monoclinic HfO2, Sc–Cu defect pair (Sc_Hf–Cu_i), total magnetic moment 1 μB for q = +1 and 0 μB for q = 0 | HSE06 (remark: the host also self-traps holes; such values missed their lab check) | luminescence band width at 0 K for capture of a hole by the defect with charge 0 0.49 eV
diamond cubic Si in Fd-3m, Te on Si's site next to interstitial O, net spin 1 μB at charge +1 and 0 μB at charge 0 | HISS (remark: depends on the cell's size; such values missed their lab check) | 0 K emission peak width (FWHM) for capture of a CBM electron by the +1 charge state 0.04 eV | luminescence band width at 0 K for capture of a hole by the defect with charge 0 0.04 eV